First-principles data

crystal, symmetry, case, method, remark, modulus of rigidity (Hill average) [GPa], polycrystalline Young's modulus (Hill) [GPa], elastic stiffness constant C11 [GPa], elastic stiffness constant C12 [GPa], elastic stiffness constant C13 [GPa], elastic stiffness constant C33 [GPa]
Al₂AsBi, P3m1, with the lattice vectors of Al₂AsSb, DFT (LDA), doubtful, 28.98, 76.12, 109.0, 56.37, 36.28, 135.9
ZrRu₂N₃, P3̄m1, -, PET-OMat-S (machine-learned potential), -, 141.2, 364.4, 534.1, 226.9, 188.8, 380.2